Calculated properties

Formula & Symmetry & Case & Theory & C$_{Q}$(⁶⁷Zn) [MHz] & Atomic spin population (Voronoi partitioning) [electrons] \\
\hline
wurtzite ZnO & P63mc & Pb on Zn's site, charge +1, spin 1/2, about C3v symmetry, nucleus: Zn with 4 O at 1.94 to 2.00 Å, 3.34 Å from the atom with the most spin, mean of 6 alike & r2SCAN on HSE06 geometries & 9.23 & 0.002 \\